First-principles data

crystal; space group; case; theory; remark; result
gallium zinc oxide (amorphous, 1 Ga per 5 Zn); -; "Zn atom (bonded to 5 O; 3.38 Å from the defect) at an O vacancy with one H 2.3 Å away (charge -1; as H on metal; the missing O was bonded to 1 Ga and 3 Zn; the metals nearest to the vacant site are Zn at 1.3 Å, Ga at 1.5 Å, Zn at 2.0 Å, Zn at 2.4 Å and Zn at 3.5 Å)"; r2SCAN; "not checked against measurements; a learned potential made the glass; metals trap two of the electrons, and in HSE06 such forms are almost never as stable as charge +1; without the cell's charged background, about 0.2 eV higher per unit of positive charge; with the core hole its sign may differ"; "initial-state Zn 1s core-level binding energy shift relative to the Zn average in the defect-free film 0.09 eV; change in the atom's initial-state Zn 1s binding energy on introducing the defect 0.15 eV"
otherwise H-covered Si(110); -; those unreacted Si-H bonds that were held in place (8 per cell) around the step SiH2Cl* → SiH* + HCl(g) (at two bonded surface atoms (Ge-SiH2Cl and Ge-H)), 1.3 nm² cell; finite-field PBEsol; "not checked against measurements; the product may have lower forms; each bond is taken as a local mode"; total integrated IR intensity of their stretching bands after the step (out-of-plane polarization) 38 km/mol
hafnium zirconate; Pc; tungsten atom occupying a hafnium lattice site, polar orthorhombic phase, Hf and Zr in alternate (001) planes, charge +1, spin 1/2, about C1 symmetry, nucleus: Zr with 7 O at 2.03 to 2.28 Å, 3.49 Å from the atom with the most spin; PBEsol on HSE06 geometries; -; spin density integrated over the atom's Voronoi cell 0.005 electrons
initially bare bixbyite Y2O3(111), after replacing 0.5 O per nm² by 2 Br each; -; 1.94 nm² cell; r2SCAN+rVV10; -; "average Bader charge, before surface modification, on surface Y atoms that receive 1 added Br 2.19 e; q_Y from Bader analysis, averaged over surface Y with 1 bonded added Br, after modification 2.19 e; average initial length of the Y–O back bonds left unbroken by the modification, for surface Y atoms that bond to 1 added Br 2.277 Å; mean Y–O back-bond length after modification, intact back bonds of surface Y bonded to 1 added Br 2.263 Å"
cubic diamond (carbon); -; substitutional zirconium, in its lowest form at each charge; DD-r2SCAN; -; "lowest principal elastic dipole moment at charge +1 and E_F = E_v (positive sign: defect expands the lattice) 27.0 eV; intermediate principal component of the defect elastic dipole in charge state +1, Fermi energy at the valence-band maximum, positive for a defect that expands the host 48.9 eV; largest elastic dipole eigenvalue at charge +1, Fermi energy at the valence-band maximum (positive if the lattice expands) 64.0 eV"
the reaction CH3CHNCH3* → CH3CNCH3* + H* on Co/Si-terminated CoSi2(110); -; -; rev-vdW-DF2; not checked against measurements; reaction energy E_rxn, non-interacting separate adsorbates -0.12 eV
clean β-Si3N4(0001) surface; -; Mo atom (bonded to 6 C, and to Si of the surface) of intact adsorbed Mo(CO)6, coverage 0.67 per nm²; HSE06 ΔSCF on r2SCAN+rVV10 geometries; "its lab check passed, but had no case like this; the surface is metastable, as it has a lower form; its calibration, in a metal, may not carry over; at best metastable, as a reacted form is lower; less sure for a transition metal in a compound"; Mo 3d5/2 binding energy (referenced to the vacuum level of the adsorbate-free surface, calibrated to one measured line) 234.35 eV
O adsorbed on clean InP(110), coverage 24.5 nm⁻²; -; 1.47 nm² cell; RPBE//r2SCAN+rVV10; "a rebuilt layer, which a real surface needn't reach; r2SCAN+rVV10 missed its lab check on level shifts"; ΔE_vac vs. the unmodified surface (referenced to the potential deep in the slab) 1.59 eV
gas-phase protolysis Ni(dmap)2 + CH3OH → Ni(CH3O)(dmap) + Hdmap; -; Hdmap: 1-dimethylamino-2-propanol, dmap: 1-dimethylamino-2-propoxide; ωB97X-D3(BJ); -; "reaction entropy change ΔS at 298 K and a pressure of 1 bar 79.0 J/(mol K); ΔZPE_rxn -5.3 kJ mol⁻¹"
the reaction SiCl4* → SiCl3* + Cl* on Ni-terminated δ-Ni2Si(100) (axes b < a < c) precovered with 13.4 Si per nm²; -; 1.05 nm² cell; rev-vdW-DF2; "this method missed its lab check on clean surfaces' barriers; the saddle is mainly another motion than the bond's breaking"; "activation energy (E_a) relative to the adsorbed reactant state 0.50 eV; saddle-point energy with respect to the gaseous reactant 0.06 eV"
Rh; Fm-3m; in tension along [221], other stresses relaxed; r2SCAN; -; "volume change at 1% tensile strain 0.5 %; volume change at 2.5% tensile strain 1.4 %; volume change at 5% tensile strain 2.7 %; volume change at 7.5% tensile strain 3.9 %"
Si dangling bond backed by two O and one Si near the SiO2/Si(110) interface; -; 1.4 Å into the amorphous SiO2 from interface 1, total charge 0, reaction: Si-H + HCl → Si-Cl + H2; r2SCAN+rVV10; "one path at one site in one model; not checked against measurements"; "reactant-state energy measured from the neutral passivated site and a gas-phase HCl molecule at infinite separation 0.03 eV; energy of the activated complex (ref. charge-neutral passivated site alone and free HCl) 1.30 eV; ΔE(∞), reactants and products each at infinite separation -0.64 eV"
monoclinic ZrO2; P21/c; C on O's site next to Y on Zr's site, charge 0, spin 1/2, on the O site with 3 Zr at a mean 2.09 Å, about C1 symmetry, nucleus: Zr with 7 O at 2.07 to 2.26 Å, 3.12 Å from the atom with the most spin; r2SCAN on HSE06 geometries; "the isotropic part lacks core polarization; in a test radical the isotropic part was over 25% off the all-electron value"; anisotropic component (A∥ − A_iso)/2 of the ⁹¹Zr hyperfine tensor -0.98 MHz
F-doped MgZnO2 (Pmc2₁), 6.25% F_O, 2.6×10²¹ cm⁻³; -; ordered alloy, periodic array of neutral dopants, site beside 2 Mg and 2 Zn, at the undoped r2SCAN lattice, site symmetry m; r2SCAN; "not checked against measurements; another form is close in energy, and other methods may prefer it"; "mean NN distance d_NN of F 2.137 Å; shortest distance from F to an atom in its first coordination shell 1.993 Å; max. F NN distance 2.278 Å; F offset from the regular lattice position 0.14 Å; mean nearest-neighbour distance at the substitution site in the pristine host 1.977 Å; average linear lattice expansion if the cell were free to relax 0.683 %"
θ-aluminum(III) oxide; C2/m; defect pair of a nitrogen atom occupying an oxygen lattice site and a hafnium atom occupying an aluminum lattice site, charge -1, spin 1/2, on the Al site with 6 O at a mean 1.93 Å and the O site with 4 Al at a mean 1.93 Å, about Cs symmetry, nucleus: N with 3 Al at 1.80 to 1.95 Å and 1 Hf at 2.02 Å, part of the defect, 2.02 Å from the atom with the most spin; DD-PBE0 on HSE06 geometries; -; "isotropic part of the nitrogen-14 hyperfine tensor 0.53 MHz; ¹⁴N dipolar HFCC A_dip (A∥ = A_iso + 2A_dip) 0.27 MHz; C_Q(¹⁴N) -1.43 MHz; spin density integrated over the atom's Voronoi cell 0.000 electrons"
parallel-plate capacitor of wurtzite-type Al0.67Sc0.33N(0001) with both Mo(110) plates grounded; -; 8 cation planes thick, ordered alloy with zigzag chains of the rarer cation, bcc Mo strained to fit the film, abrupt single-domain model, with 1/3 N removed for each outermost cation at its top interface, polarized toward the top interface, planes counted from the interface that the polarization points away from; r2SCAN+rVV10; not checked against measurements; "cation ⟨q_Bader⟩ in cation layer 7 2.10 e; cation ⟨q_Bader⟩ in cation layer 8 1.48 e"
4H-carborundum; -; defect pair of a vanadium atom occupying a silicon lattice site and a boron atom occupying a carbon lattice site, 4H polytype, charge -1, spin 1/2, on the quasi-cubic site of C and the quasi-cubic site of Si, about Cs symmetry; PBEsol on HSE06 geometries; "a mean over unlike nuclei or directions; sensitive to the k-mesh"; "combined contribution of all boron atoms to the net spin magnetisation -0.02 electrons; combined contribution of all carbon atoms to the net spin magnetisation 0.04 electrons; combined contribution of all silicon atoms to the net spin magnetisation 0.13 electrons; combined contribution of all vanadium atoms to the net spin magnetisation 0.85 electrons"
bare GaN(10-10) surface; -; Si atom (bonded to 4 F, and to N of the surface) of intact adsorbed SiF4, coverage 1.01 per nm²; r2SCAN on r2SCAN+rVV10 geometries; partly dissociated, with a bond stretched by over 18%; "initial-state Bader charge of Si (no core hole) 3.22 e; Bader charge on Si in the core-hole state, including the charge of the hole 3.37 e; change in adsorbate Bader electron population from the ground state to the core-hole state (overestimates electron transfer) 0.43"
zinc-blende ZnS; -; defect pair of a sulfur vacancy and a sodium atom occupying a zinc lattice site, in its lowest form at each charge; HSE06; not checked against measurements; "lowest principal elastic dipole moment at charge -1 and E_F = E_v (positive sign: defect expands the lattice) -8.6 eV; intermediate principal component of the defect elastic dipole in charge state -1, Fermi energy at the valence-band maximum, positive for a defect that expands the host -8.6 eV; largest elastic dipole eigenvalue at charge -1, Fermi energy at the valence-band maximum (positive if the lattice expands) -2.3 eV"
α-cristobalite SiO2(101) with single silanols (one OH per surface Si) at 4.9 per nm²; -; "reaction O-Ni(iPr-amd)* + H2S → O-Ni(SH)* + HiPr-amd (co-reactant's ligand exchange; following O-H* + Ni(iPr-amd)2 → O-Ni(iPr-amd)* + HiPr-amd; the grafted Ni is bonded to one O and one OH of the surface; iPr-amd = N,N'-diisopropylacetamidinato), 1.63 nm² cell"; RPBE//r2SCAN+rVV10; "not checked against measurements; the reference surface isn't in its lowest form; the reference surface relaxed to a lower form"; "adsorption energy prior to reaction, negative for binding -0.37 eV; reaction energy from separated reactants to separated products -0.66 eV; reaction energy from separated reactants to adsorbed products, before desorption -0.48 eV; E_des of the gaseous product -0.18 eV"
reaction Ni(CH3CH(CH2)CH3)(tmeda)Cl* → Ni(CH3C(CH2)CH3)(tmeda)Cl* + H* on Al-terminated Ni2Al3(10-11); -; tmeda: tetramethylethylenediamine; harmonic transition-state theory on r2SCAN+rVV10//rev-vdW-DF2; "the same calculation in rev-vdW-DF2 missed its lab check on barriers; may include the slab's own magnetism; a pose with a barely broken bond is lower; further bonds break past the saddle"; log10 of the reverse rate constant in s⁻¹ at 300 °C, per site at unit coverages 4.6
Mo(110) (one adatom); -; reaction Mo(CO)2* → Mo(CO)2(g) at the added Mo atom (originally bonded to 4 Mo), 1.75 nm² cell; RPBE//r2SCAN+rVV10; "not checked against measurements; a state may be metastable"; desorption energy of the etching product 5.32 eV
the reaction MoO2Cl2* → MoOCl2* + O* on Si-terminated tetragonal MoSi2(112) precovered with 6.5 CH3 per nm²; -; 1.24 nm² cell; harmonic transition-state theory on r2SCAN+rVV10//rev-vdW-DF2; "the same calculation in rev-vdW-DF2 missed its lab check on clean surfaces' barriers; the layer has a lower arrangement that the search missed; the surface itself rearranges; the layer rearranges into a higher form than its reference, and a lower one may exist; may include a further rebuilding of the surface; may be too fast, as any rise to the separated fragments isn't counted"; common logarithm of the reaction probability per surface collision from the gas phase at 300 °C, layer blocking not included 0.0
Hf2Si2O5N2 (amorphous); -; one H2 molecule, at one cell's lowest site, centred 2.59 Å from the nearest atom of the undisturbed glass, closest contact H to Hf 2.58 Å; r2SCAN+rVV10; "not checked against measurements; a learned potential made the glass"; "ΔE_sol (free gas → dissolved state, negative if exothermic) -0.29 eV; vibrational zero-point contribution to the solution energy E_sol 0.10 eV"